| Crystal | Space group | Case | Functional | Remark | Result |
|---|---|---|---|---|---|
| orthorhombic Li2O2 | Pnma | p-type transport | r2SCAN + SOC | - | absolute Seebeck coefficient S(T = 900 K) at doping level N = 1e+18 cm⁻³ 816 μV/K; absolute Seebeck coefficient S(T = 900 K) at doping level N = 1e+19 cm⁻³ 618 μV/K; absolute Seebeck coefficient S(T = 900 K) at doping level N = 1e+20 cm⁻³ 420 μV/K; absolute Seebeck coefficient S(T = 900 K) at doping level N = 1e+21 cm⁻³ 228 μV/K |
| BaHfN2 | P4/nmm | holes | r2SCAN + SOC | - | absolute Seebeck coefficient S(T = 900 K) at doping level N = 1e+18 cm⁻³ 762 μV/K; absolute Seebeck coefficient S(T = 900 K) at doping level N = 1e+19 cm⁻³ 564 μV/K; absolute Seebeck coefficient S(T = 900 K) at doping level N = 1e+20 cm⁻³ 368 μV/K; absolute Seebeck coefficient S(T = 900 K) at doping level N = 1e+21 cm⁻³ 185 μV/K |
| BaGaNbO5 | C2/c | holes | HSE06 + SOC | - | absolute Seebeck coefficient S(T = 900 K) at doping level N = 1e+18 cm⁻³ 829 μV/K; absolute Seebeck coefficient S(T = 900 K) at doping level N = 1e+19 cm⁻³ 631 μV/K; absolute Seebeck coefficient S(T = 900 K) at doping level N = 1e+20 cm⁻³ 433 μV/K; absolute Seebeck coefficient S(T = 900 K) at doping level N = 1e+21 cm⁻³ 238 μV/K |
| hexagonal LaPO4 | P6222 | free carriers (electrons) | r2SCAN + SOC | The electrons are so heavy that they may hop rather than move in bands, which the calculation assumes | absolute Seebeck coefficient S(T = 900 K) at doping level N = 1e+18 cm⁻³ -953 μV/K; absolute Seebeck coefficient S(T = 900 K) at doping level N = 1e+19 cm⁻³ -754 μV/K; absolute Seebeck coefficient S(T = 900 K) at doping level N = 1e+20 cm⁻³ -556 μV/K; absolute Seebeck coefficient S(T = 900 K) at doping level N = 1e+21 cm⁻³ -357 μV/K |
| monoclinic Y3ScS6 | P21/m | p-type transport | HSE06 + SOC | - | absolute Seebeck coefficient S(T = 900 K) at doping level N = 1e+18 cm⁻³ 613 μV/K; absolute Seebeck coefficient S(T = 900 K) at doping level N = 1e+19 cm⁻³ 414 μV/K; absolute Seebeck coefficient S(T = 900 K) at doping level N = 1e+20 cm⁻³ 219 μV/K; absolute Seebeck coefficient S(T = 900 K) at doping level N = 1e+21 cm⁻³ 59 μV/K |
| CaS2O3·6H2O | P-1 | electrons | HSE06 + SOC | - | absolute Seebeck coefficient S(T = 900 K) at doping level N = 1e+18 cm⁻³ -639 μV/K; absolute Seebeck coefficient S(T = 900 K) at doping level N = 1e+19 cm⁻³ -442 μV/K; absolute Seebeck coefficient S(T = 900 K) at doping level N = 1e+20 cm⁻³ -250 μV/K; absolute Seebeck coefficient S(T = 900 K) at doping level N = 1e+21 cm⁻³ -91 μV/K |
| tetragonal Y2Zr8O19 | P-4m2 | free carriers (electrons) | r2SCAN + SOC | - | absolute Seebeck coefficient S(T = 900 K) at doping level N = 1e+18 cm⁻³ -548 μV/K; absolute Seebeck coefficient S(T = 900 K) at doping level N = 1e+19 cm⁻³ -350 μV/K; absolute Seebeck coefficient S(T = 900 K) at doping level N = 1e+20 cm⁻³ -162 μV/K |
| rhombohedral ordered W0.5Mo0.5O3 | R3m | free carriers (electrons) | HSE06 + SOC | - | absolute Seebeck coefficient S(T = 900 K) at doping level N = 1e+18 cm⁻³ -760 μV/K; absolute Seebeck coefficient S(T = 900 K) at doping level N = 1e+19 cm⁻³ -562 μV/K; absolute Seebeck coefficient S(T = 900 K) at doping level N = 1e+20 cm⁻³ -365 μV/K; absolute Seebeck coefficient S(T = 900 K) at doping level N = 1e+21 cm⁻³ -188 μV/K |
| tetragonal RbNaO | P4/nmm | p-type transport | r2SCAN + SOC | - | absolute Seebeck coefficient S(T = 900 K) at doping level N = 1e+18 cm⁻³ 917 μV/K; absolute Seebeck coefficient S(T = 900 K) at doping level N = 1e+19 cm⁻³ 719 μV/K; absolute Seebeck coefficient S(T = 900 K) at doping level N = 1e+20 cm⁻³ 521 μV/K; absolute Seebeck coefficient S(T = 900 K) at doping level N = 1e+21 cm⁻³ 324 μV/K |
| rhombohedral CaPtF6 | R-3 | p-type transport | HSE06 + SOC | The holes are so heavy that they may hop rather than move in bands, which the calculation assumes | absolute Seebeck coefficient S(T = 900 K) at doping level N = 1e+18 cm⁻³ 852 μV/K; absolute Seebeck coefficient S(T = 900 K) at doping level N = 1e+19 cm⁻³ 653 μV/K; absolute Seebeck coefficient S(T = 900 K) at doping level N = 1e+20 cm⁻³ 455 μV/K; absolute Seebeck coefficient S(T = 900 K) at doping level N = 1e+21 cm⁻³ 252 μV/K |
| tetragonal LiCuO | I4/mmm | p-type transport | r2SCAN + SOC | The undoped crystal's own electrons and holes change the coefficient by 10 μV/K or more up to 10¹⁸ per cm³ at 900 K, and the second set's often at heavier doping and lower temperature too. Those values hang on the gap, and on giving electrons and holes the same relaxation time. r2SCAN usually makes a gap too narrow. HSE06 gives these bands a gap of 2.29 eV | absolute Seebeck coefficient S(T = 900 K) at doping level N = 1e+18 cm⁻³ 785 μV/K; absolute Seebeck coefficient S(T = 900 K) at doping level N = 1e+19 cm⁻³ 599 μV/K; absolute Seebeck coefficient S(T = 900 K) at doping level N = 1e+20 cm⁻³ 402 μV/K; absolute Seebeck coefficient S(T = 900 K) at doping level N = 1e+21 cm⁻³ 216 μV/K |
| monoclinic Sr2Ag2ZrS5 | C2/m | free carriers (electrons) | HSE06 + SOC | - | absolute Seebeck coefficient S(T = 900 K) at doping level N = 1e+18 cm⁻³ -609 μV/K; absolute Seebeck coefficient S(T = 900 K) at doping level N = 1e+19 cm⁻³ -416 μV/K; absolute Seebeck coefficient S(T = 900 K) at doping level N = 1e+20 cm⁻³ -222 μV/K; absolute Seebeck coefficient S(T = 900 K) at doping level N = 1e+21 cm⁻³ -58 μV/K |
| trigonal RbAu3Se2 | P-3m1 | free carriers (electrons) | r2SCAN + SOC | - | absolute Seebeck coefficient S(T = 900 K) at doping level N = 1e+18 cm⁻³ -617 μV/K; absolute Seebeck coefficient S(T = 900 K) at doping level N = 1e+19 cm⁻³ -421 μV/K; absolute Seebeck coefficient S(T = 900 K) at doping level N = 1e+20 cm⁻³ -239 μV/K; absolute Seebeck coefficient S(T = 900 K) at doping level N = 1e+21 cm⁻³ -108 μV/K |
| CuBe2GaTe4 | I-42m | holes | HSE06 + SOC | - | absolute Seebeck coefficient S(T = 900 K) at doping level N = 1e+18 cm⁻³ 594 μV/K; absolute Seebeck coefficient S(T = 900 K) at doping level N = 1e+19 cm⁻³ 398 μV/K; absolute Seebeck coefficient S(T = 900 K) at doping level N = 1e+20 cm⁻³ 217 μV/K; absolute Seebeck coefficient S(T = 900 K) at doping level N = 1e+21 cm⁻³ 87 μV/K |
| tetragonal SrZnAsF | P4/nmm | free carriers (electrons) | HSE06 + SOC | - | absolute Seebeck coefficient S(T = 900 K) at doping level N = 1e+18 cm⁻³ -519 μV/K; absolute Seebeck coefficient S(T = 900 K) at doping level N = 1e+19 cm⁻³ -323 μV/K; absolute Seebeck coefficient S(T = 900 K) at doping level N = 1e+20 cm⁻³ -145 μV/K |
| orthorhombic Li3BS3 | Pnma | p-type transport | r2SCAN + SOC | - | absolute Seebeck coefficient S(T = 900 K) at doping level N = 1e+18 cm⁻³ 786 μV/K; absolute Seebeck coefficient S(T = 900 K) at doping level N = 1e+19 cm⁻³ 587 μV/K; absolute Seebeck coefficient S(T = 900 K) at doping level N = 1e+20 cm⁻³ 389 μV/K; absolute Seebeck coefficient S(T = 900 K) at doping level N = 1e+21 cm⁻³ 192 μV/K |
| CuCd2GaTe4 | I-42m | electrons | r2SCAN + SOC | The undoped crystal's own electrons and holes change the coefficient by 10 μV/K or more up to 10¹⁸ per cm³ at 900 K, and the second set's often at heavier doping and lower temperature too. Those values hang on the gap, and on giving electrons and holes the same relaxation time. r2SCAN usually makes a gap too narrow. HSE06 gives these bands a gap of 1.09 eV | absolute Seebeck coefficient S(T = 900 K) at doping level N = 1e+18 cm⁻³ -357 μV/K; absolute Seebeck coefficient S(T = 900 K) at doping level N = 1e+19 cm⁻³ -252 μV/K; absolute Seebeck coefficient S(T = 900 K) at doping level N = 1e+20 cm⁻³ -152 μV/K |
| rhombohedral InAlO3 | R-3 | p-type transport | r2SCAN + SOC | - | absolute Seebeck coefficient S(T = 900 K) at doping level N = 1e+18 cm⁻³ 891 μV/K; absolute Seebeck coefficient S(T = 900 K) at doping level N = 1e+19 cm⁻³ 693 μV/K; absolute Seebeck coefficient S(T = 900 K) at doping level N = 1e+20 cm⁻³ 495 μV/K; absolute Seebeck coefficient S(T = 900 K) at doping level N = 1e+21 cm⁻³ 298 μV/K |
| rhombohedral YInO3 | R-3c | free carriers (electrons) | r2SCAN + SOC | - | absolute Seebeck coefficient S(T = 900 K) at doping level N = 1e+18 cm⁻³ -533 μV/K; absolute Seebeck coefficient S(T = 900 K) at doping level N = 1e+19 cm⁻³ -336 μV/K; absolute Seebeck coefficient S(T = 900 K) at doping level N = 1e+20 cm⁻³ -155 μV/K |
| Bi2Ge2O7 | C2/m | holes | r2SCAN + SOC | - | absolute Seebeck coefficient S(T = 900 K) at doping level N = 1e+18 cm⁻³ 722 μV/K; absolute Seebeck coefficient S(T = 900 K) at doping level N = 1e+19 cm⁻³ 524 μV/K; absolute Seebeck coefficient S(T = 900 K) at doping level N = 1e+20 cm⁻³ 327 μV/K; absolute Seebeck coefficient S(T = 900 K) at doping level N = 1e+21 cm⁻³ 146 μV/K |
| monoclinic Cu2CdSiTeS3 | Cm | p-type transport | r2SCAN + SOC | The undoped crystal's own electrons and holes change the coefficient by 10 μV/K or more up to 10¹⁸ per cm³ at 900 K, and the second set's often at heavier doping and lower temperature too. Those values hang on the gap, and on giving electrons and holes the same relaxation time. r2SCAN usually makes a gap too narrow. HSE06 gives these bands a gap of 1.70 eV | absolute Seebeck coefficient S(T = 900 K) at doping level N = 1e+18 cm⁻³ 623 μV/K; absolute Seebeck coefficient S(T = 900 K) at doping level N = 1e+19 cm⁻³ 558 μV/K; absolute Seebeck coefficient S(T = 900 K) at doping level N = 1e+20 cm⁻³ 363 μV/K; absolute Seebeck coefficient S(T = 900 K) at doping level N = 1e+21 cm⁻³ 175 μV/K |
| Ca2ZnWN4 | Pmn21 | holes | HSE06 + SOC | - | absolute Seebeck coefficient S(T = 900 K) at doping level N = 1e+18 cm⁻³ 861 μV/K; absolute Seebeck coefficient S(T = 900 K) at doping level N = 1e+19 cm⁻³ 662 μV/K; absolute Seebeck coefficient S(T = 900 K) at doping level N = 1e+20 cm⁻³ 464 μV/K; absolute Seebeck coefficient S(T = 900 K) at doping level N = 1e+21 cm⁻³ 267 μV/K |
| monoclinic InSbO4 | P21/c | free carriers (electrons) | r2SCAN + SOC | - | absolute Seebeck coefficient S(T = 900 K) at doping level N = 1e+18 cm⁻³ -454 μV/K; absolute Seebeck coefficient S(T = 900 K) at doping level N = 1e+19 cm⁻³ -261 μV/K; absolute Seebeck coefficient S(T = 900 K) at doping level N = 1e+20 cm⁻³ -100 μV/K |
| tetragonal AgZn2InS4 | I-42m | free carriers (electrons) | HSE06 + SOC | - | absolute Seebeck coefficient S(T = 900 K) at doping level N = 1e+18 cm⁻³ -427 μV/K; absolute Seebeck coefficient S(T = 900 K) at doping level N = 1e+19 cm⁻³ -236 μV/K; absolute Seebeck coefficient S(T = 900 K) at doping level N = 1e+20 cm⁻³ -86 μV/K |